Mn6Ge [P-1] by r²SCAN -> magnetic moment 0.00 μB per atom
SnMgCaS4 [P4122], (001) face by r2SCAN+rVV10 -> surface energy 0.61 J/m²
Ca5B3N6 [Im-3m] by r2SCAN+rVV10 -> formation energy -1.31 eV per atom
Ti4Fe6CoAl [P-3m1] by r²SCAN -> largest atomic moment 2.38 μB, magnetisation 0.73 T, size of the spin polarisation at Fermi level 3 %
Hf2Y3RbO9 [P21/m] by HSE -> computed band gap 5.25 eV
Pt7HgBa16O24 [Cmmm] by HSE -> formation energy -2.02 eV per atom
AlOs [Pm-3m] by r²SCAN -> mean energy of a set of vacancies 1.90 eV
Ga4NiN5 [P-4m2] by r²SCAN -> shear modulus 97 GPa, Young's modulus 249 GPa